Formula	System	Theory	Remark	Result
C2H2* on Al-terminated Al3Ta(110)	-	r²SCAN+rVV10//rev-vdW-DF2	the same calculation in rev-vdW-DF2 missed its lab check	adsorption energy (negative if bound) -1.87 eV; formation energy (against CH4(g) and H2(g)) 3.04 eV
ClF3 adsorbed on bare monoclinic HfO2(-111)	coverage 0.76 per nm², intact	rev-vdW-DF2//r²SCAN+rVV10	not checked against measurements; at best metastable, as a reacted form is lower in r2SCAN+rVV10	adsorption energy (negative if bound) -1.70 eV
GaMe3 adsorbed on bare Si(100), with buckled dimers (p(2×2))	coverage 0.85 per nm², intact	HSE06-D3//r²SCAN+rVV10	the same calculation in r2SCAN+rVV10 missed its lab check; at best metastable, as a reacted form is lower in r2SCAN+rVV10	adsorption energy (negative if bound) -0.61 eV
SiHMe3 adsorbed on α-cristobalite SiO2(101) with 2.4 OSiMe3 and 2.4 OH per nm²	coverage 0.61 per nm², intact	rev-vdW-DF2//r²SCAN+rVV10	not checked against measurements; distant slab atoms move, so it may depend on the cell's size; one of several forms of this termination	adsorption energy (negative if bound) -0.36 eV
CH4 adsorbed on hydroxylated α-Al2O3(0001) with 15.3 × 10¹⁴ bridging OH per cm²	coverage 0.73 per nm², intact	RPA@PBEsol//r²SCAN+rVV10	not checked against measurements	adsorption energy (negative if bound) -0.10 eV
GaMe3 adsorbed on bare β-Mo2N(001)	coverage 0.69 per nm², intact	rev-vdW-DF2	the same calculation in r2SCAN+rVV10 missed its lab check; the surface is metastable, as it has a lower form	adsorption energy (negative if bound) -2.05 eV
bromine adatom on a clean copper (111) surface	coverage 1.14 per nm²	rev-vdW-DF2	the same calculation in r2SCAN+rVV10 missed its lab check	adsorption energy (negative if bound) -3.09 eV; adsorption energy (against half a free Br2 molecule) -1.84 eV
MoF4(ads) on B-precovered Mo(110) with an B areal density of 23.2 × 10^14 cm⁻²	1.12 nm² cell	rev-vdW-DF2	this method missed its lab check on clean surfaces; an adsorbed state may be short-lived; a ligand has nearly left the adsorbed molecule	adsorption energy (negative if bound) -3.31 eV; change in adsorption energy from the clean surface (positive if weaker) 1.03 eV
IrF6(ads) on Al-precovered Ir(111) with an Al areal density of 11.6 × 10^14 cm⁻²	1.03 nm² cell	rev-vdW-DF2	this method missed its lab check on clean surfaces; the surface itself rearranges; an adsorbed state may be short-lived; it may split as it lands; the search may have missed a lower arrangement of the layer	adsorption energy (negative if bound) -6.87 eV
Pt(MeCp)Me3 adsorbed on hydroxylated anatase TiO2(001), with 4.7 terminal OH per nm²	coverage 0.78 per nm², intact	r²SCAN+rVV10	not checked against measurements; the real surface's reconstruction is left out	adsorption energy (negative if bound) -0.77 eV
atomic Cl adsorbed on Al-terminated θ-CuAl2(001) precovered with 21.9 Cu per nm²	1.46 nm² cell	RPBE//rev-vdW-DF2	the same calculation in rev-vdW-DF2 missed its lab check on clean surfaces; the surface itself rearranges; the layer rearranges into a lower form than its reference; the layer has a lower arrangement that the search missed; the layer is metastable	adsorption energy (negative if bound) -3.37 eV; change in adsorption energy from the clean surface (positive if weaker) 0.21 eV
adsorbed SiH4 on a fluorinated wz-ZnO (10-10) surface carrying 11.9 F atoms per nm²	coverage 0.75 per nm², intact	RPA+rSE@PBEsol//r²SCAN+rVV10	not checked against measurements; probably bound too strongly, as single excitations are large; the surface is metastable, as it has a lower form	adsorption energy (negative if bound) -0.31 eV
NH3 adsorbed on the Ru(0001) surface precovered with 9.8 × 10^14 NH/cm²	1.02 nm² cell	r²SCAN+rVV10//rev-vdW-DF2	the same calculation in rev-vdW-DF2 missed its lab check on clean surfaces; the layer rearranges into a higher form than its reference, and a lower one may exist	adsorption energy (negative if bound) -0.71 eV; change in adsorption energy from the clean surface (positive if weaker) 0.59 eV
EtSH adsorbed on hydroxylated monoclinic ZrO2(-111), with 4.5 bridging OH per nm²	coverage 0.75 per nm², intact	ωB97M-V//r²SCAN+rVV10	not checked against measurements; at best metastable, as a reacted form is lower in r2SCAN+rVV10	adsorption energy (negative if bound) -0.94 eV
MeCHO adsorbed on bare TiN(100)	coverage 0.86 per nm², intact	r²SCAN+rVV10	this method missed its lab check	adsorption energy (negative if bound) -1.44 eV
CO2 on Co(0001)	-	r²SCAN+rVV10//rev-vdW-DF2	the same calculation in rev-vdW-DF2 missed its lab check	adsorption energy (negative if bound) -0.23 eV; formation energy (against H2O(g), CH4(g) and H2(g)) 2.10 eV